First-principles data

With r²SCAN, we obtain for the polar Pca2₁ phase of HfO2 with 9.38 cat.% Ti (zero pressure, single Hf29Ti3O64 SQS realization, uniform (no nucleation or domain walls) switching via Pbcm with through-plane O displacement past the cations) (remark: not checked against measurements) a ferroelectric switching barrier of 161.2 meV per formula unit, an energy of the polarization-reversed state with respect to the starting state, for a fixed dopant arrangement of 0.2 meV per formula unit and a ½ΔP on switching, c-axis component of 73.8 μC/cm².
With r²SCAN+rVV10, we obtain for the reaction O-SiMe3* + MoO2Cl2 → O-MoO2Cl* + SiMe3Cl (inhibitor's displacement; following O-H* + SiMe3(NMe2) → O-SiMe3* + HNMe2; the grafted Si is bonded to one O of the surface) on α-cristobalite SiO2(101) with 4.9 single silanols per nm² (1.63 nm² cell) (remark: not checked against measurements) a binding energy before reaction (negative if bound) of -0.70 eV, a ΔE_rxn from the separated reactants to the separated products of 0.17 eV, a reaction energy ΔE, separated reactants → adsorbed products (before desorption) of -0.40 eV and an E_des of the gaseous product of 0.57 eV.
With r²SCAN, we obtain for an O vacancy with added H near the interface of amorphous Al2O3 on amorphous In3GaZn2O8 (6.7 Å into the amorphous In3GaZn2O8 from interface 2) (remark: one site in one model; the defect moves or rebonds away from this site; a lower structure may be missing; the passivant doesn't stay bonded at the defect; includes a wider rearrangement of the stack; not checked against measurements) a binding energy (positive if bound) relative to interstitial H 5.3 Å into the amorphous In3GaZn2O8, Fermi level at the VBM of amorphous In3GaZn2O8 of -0.99 eV, a binding energy (positive if bound) relative to interstitial H 5.3 Å into the amorphous In3GaZn2O8, Fermi level at mid-gap of amorphous In3GaZn2O8 of -0.99 eV and an energy to release H to an interstitial site 5.3 Å into amorphous In3GaZn2O8, Fermi level at the CBM of amorphous In3GaZn2O8 of -0.99 eV.
Calculations on the dissociation of adsorbed MoO(N(CH3)2) into adsorbed MoO and adsorbed N(CH3)2 on Mo(321) with optB88-vdW//rev-vdW-DF2 (remark: this method puts whole depositions too far uphill) yield an energy of reaction with all species adsorbed separately of -0.50 eV.
With rev-vdW-DF2, we obtain for an ordered monolayer of the phosphonic acid C18H39O3P (R-PO(OH)2 → RPO3H* + H*, R = octadecyl, H* on a surface anion) on pristine m-HfO2(-111) (remark: not checked against measurements; a small difference, which magnifies errors; at one density or more, a proton has passed between the heads, so the equation gives their average form; at one density or more, protons moved, so the layer isn't quite the equation's product) a reaction energy per additional molecule as coverage goes from 2.29 to 4.58 nm⁻² (negative if favourable) of -3.1 eV.
With LAK on r²SCAN geometries, we obtain for Si (Fd-3m) with Sb on 0.781% of the Si sites (3.9×10²⁰ cm⁻³) (periodic array of neutral dopants, at the undoped r2SCAN lattice, no spin-orbit coupling) (remark: the same calculation in HSE06 missed its lab check) a theoretical bandgap shift of the undoped host with the same number of added electrons and a uniform compensating background of -0.002 eV, an optical effective mass of the undoped host with the same number of electrons added in a jellium background of 0.341 m₀ and an unscreened ħω_p (undoped host, same electron count, jellium background) of 1.25 eV.
With r²SCAN+rVV10, we obtain for o-HfO2 (Pca2₁, polar) with 3.12% of O sites vacant and uncompensated ((111)-oriented film, -2% biaxial strain, Hf32O62 supercell) (remark: some Bader basins have no nucleus) an average Bader charge per Hf atom of 2.65 e and an average Bader charge per O atom of -1.36 e.
With transition-state theory on r²SCAN+rVV10, we obtain for the reaction Ge-H* + PH3 → Ge-PH2* + H2 on Ge(100)-(2×1), with one H on each dimer atom (1.28 nm² cell, gas at 10 Pa) (remark: this method missed its lab check on sticking probabilities; with estimated vibrations) a log10(net TOF / s⁻¹) at 150 °C, without competing reactions of -20.3, a log10(net TOF / s⁻¹) at 250 °C, without competing reactions of -16.1, a log10(net TOF / s⁻¹) at 350 °C, without competing reactions of -13.3 and a log10(net TOF / s⁻¹) at 450 °C, without competing reactions of -11.2.
Calculations on a complex of a lithium-on-gallium substitution and an oxygen vacancy defect in beta-Ga2O3 (most stable geometry for each charge state) with DD-r²SCAN (remark: not checked against measurements) yield a (2+/+) thermodynamic transition level above the valence band edge of 1.37 eV, a ∂(ε(+2/+1) − E_VBM)/∂P of -11 meV/GPa and a pressure derivative of the (+2/+1) level depth below the conduction-band minimum of 56 meV/GPa.
Calculations on the band of the antisymmetric Si-H stretch of SiH2 bonded to Ge and Si (one mode per cell) at the reacting site after the step Si2H6(g) → Si2H5* + H* (at neighbouring atoms of two dimers in one row (bare Si and bare Ge)) on clean Si(001)-2×1 (2.4 nm² cell) with rev-vdW-DF2 (remark: the product may have lower forms) yield an ω_harm of 2138 cm⁻¹.
Calculations on the electron-induced heterolytic cleavage ZrHF → ZrF⁺ + H⁻ in the gas phase with B2GP-PLYP-D3(BJ)//ωB97X-D3(BJ) (remark: not checked against measurements) yield an Eth (thermochemical, 0 K) of 9.09 eV.
With r²SCAN ΔSCF on r²SCAN+rVV10 geometries, we obtain for a C atom (in C2H6Al; bonded to 3 H and Al) of the adsorbed product of the step AlMe3 → AlMe2* + Me* on bare Ru(0001) (coverage 0.99 per nm²) (remark: not checked against measurements; the product may have lower forms) a chemical shift of the carbon 1s binding energy relative to carbon bound to 3 H and Al in vapour-phase trimethylaluminium, after adding the work function that the surface has before adsorption of -1.02 eV, an initial-state part of the C 1s shift (relative to C bonded to 3 H and Al in gaseous AlMe3, after adding the adsorbate-free surface's work function) of 0.93 eV and a final-state (screening) part of the C 1s shift (relative to C bonded to 3 H and Al in gaseous AlMe3, after adding the adsorbate-free surface's work function) of -1.95 eV.
With r²SCAN + Boltzmann transport with a constant mean free path, we obtain for tetragonal YCoIn5 (P4/mmm) (r2SCAN-relaxed structure) (remark: this method missed its lab check; the bands' parts of the mean Hall coefficient nearly cancel, so unequal scattering could change even its sign) a Hall carrier density at 295 K from the absolute value of the average Hall coefficient of 6.80 ×10²² cm⁻³ and a carrier Hall mobility normalised to a mean free path of 1 nm at 295 K of 0.477 cm² V⁻¹ s⁻¹.
With r²SCAN with half a core hole, we obtain for an O atom (neighbours Ga at 1.81 Å (which has 4 O), Zn at 2.01 Å (4 O), In at 2.13 Å (5 O); 2.88 Å from the defect) at an O vacancy (charge 0; the missing O was bonded to 1 In and 2 Ga; nearest metals Ga at 1.5 Å, Ga at 1.7 Å, In at 2.4 Å, In at 3.2 Å and Ga at 3.6 Å) in amorphous InGaZnO4 (cooled at 3 K/ps) (remark: such values missed their lab check; a learned potential made the glass) a defect-induced shift of the same atom's O K-edge onset of -0.37 eV and a ΔE_centroid (O K-edge XAS, relative to the same atom without the defect) of -0.06 eV.
Calculations on the gas-phase dissociative ionization e⁻ + Ga(iPr)3 → Ga(iPr)2 + iPr⁺ + 2 e⁻ with r²SCAN-D4//ωB97X-D3(BJ) (remark: not checked against measurements) yield an Eth (thermochemical, 0 K) of 9.88 eV.
With ωB97M-V/SMD//B3LYP-D4 with 12 explicit outer waters plus a DLPNO-CCSD(T) correction found without them, we obtain for the aqueous-phase deprotonation step [Ta(H3SiO4)(OH)4(H2O)] → [TaO(H3SiO4)(OH)3(H2O)]⁻ + H⁺ (ligand, in any protonation state: silicate) (remark: the same calculation in ωB97M-V/SMD missed its lab check; the method's mean absolute error on like measurements is 1.9 log units) a −log Ka at 25 °C of 4.1.
With scalar-relativistic r²SCAN, we obtain for a pair of neutral N and Pd atoms in vacuum (Φ = V/VC, with VC the bare-nucleus Coulomb repulsion, lowest electronic state found) (remark: not checked against measurements) a screening function χ at an internuclear separation of 0.15 Å of 0.341, a screening function χ at an internuclear separation of 0.2 Å of 0.267, a screening function χ at an internuclear separation of 0.25 Å of 0.209, a screening function χ at an internuclear separation of 0.3 Å of 0.163, a screening function χ at an internuclear separation of 0.35 Å of 0.130 and a screening function χ at an internuclear separation of 0.4 Å of 0.105.
Calculations on regular gallium-oxygen bond near the interface of amorphous Al2O3 on amorphous InGa3Zn2O8 (1.3 Å into the amorphous Al2O3 from interface 1, total charge 0, reaction: among the atoms of Ga-O + H2, a step that breaks H-H and forms O-H and Al-H) with r²SCAN (remark: one path at one site in one model; not checked against measurements) yield a ΔE = E_final − E_initial of 0.94 eV.
Calculations on an O atom (bonded to 1 In and 3 Zn; 2.61 Å from the defect) at an O vacancy (charge +2; the missing O was bonded to 2 In and 1 Zn; nearest metals Zn at 2.1 Å, In at 2.4 Å, In at 2.4 Å, Zn at 3.0 Å and In at 3.3 Å) in a-InGaZnO (In:Ga:Zn = 5:1:6) with HSE06 on r²SCAN geometries (remark: such values missed their lab check; a learned potential made the glass; includes a lasting rearrangement of the glass) yield a NQCC C_Q for ¹⁷O of 4.90 MHz.
With r²SCAN, we obtain for a Ga atom (neighbours O at 1.88, 1.89, 1.91, 1.96 and 2.19 Å; nearest metal Zn at 2.94 Å) in a-InGaZnO (In:Ga:Zn = 2:1:1) (undefected host, quenched structure no. 5) (remark: not checked against measurements; a learned potential made the glass) a ΔEB(Ga 1s, initial state) with respect to the pristine-film Ga average of -0.17 eV.
With harmonic transition-state theory on rev-vdW-DF2, we obtain for the reaction SiClI* → SiI* + Cl* on Si-terminated Mo3Si(110) (remark: this method missed its lab check on barriers) a log10(k1/s⁻¹), forward step, T = 200 °C of 7.0, a log10(k1/s⁻¹), forward step, T = 300 °C of 7.9, a log10(k1/s⁻¹), forward step, T = 400 °C of 8.6 and a log₁₀(k_−1/s⁻¹), reverse step, per site with θ = 1 for each reacting adsorbate, T = 300 °C of 9.3.
With GGA-PBEsol, we obtain for the band of the scissor of NH2 bonded to Ga (mixed with the antisymmetric deformation of NH3 bonded to Ga; the highest in wavenumber of 4 such; one mode per cell) on GaN(0001) covered by 3/4 ML NH2 + 1/4 ML NH3 at Ga atop sites (cell area 1.0 nm²) (remark: not checked against measurements; the slab has an unscreened polarization field; rough, from few k-points) a total in-plane IR intensity per cell (both components added) of 0.0 km/mol.
Calculations on H-adatom-covered TiSi(210) (Si-terminated, axes b < c < a) (surface cell area 0.97 nm²) with r²SCAN+rVV10//rev-vdW-DF2 (remark: not checked against measurements) yield an average formation energy per adsorbed species at 14.4 per square nanometre, relative to H2 in the gas phase of -0.15 eV, an average formation energy per adsorbed species at 16.4 per square nanometre, relative to H2 in the gas phase of -0.13 eV, an average formation energy per adsorbed species at 20.5 per square nanometre, relative to H2 in the gas phase of -0.10 eV and an average formation energy per adsorbed species at 23.6 per square nanometre, relative to H2 in the gas phase of -0.09 eV.
Calculations on an oxygen vacancy in an O-rich Mo(110)/a-Al2O3/Mo(110) stack (6.2 additional O per nm²) (at interface 2, 1.2 Å away from the last atomic plane of the electrode, bonded to 1×Al and 3×Mo, 8.9×10¹³ cm⁻²) with GGA-PBEsol (remark: one site in one model; not checked against measurements) yield a defect formation energy for electrons exchanged with the electrode Fermi level, with respect to O2 molecules of 3.97 eV, an energy cost of moving oxygen from this site to an interstitial site deep in the electrode (negative when favourable) of 2.78 eV and an energy change on moving this site's O atom to the closer interface (negative if energetically favorable) of -0.08 eV.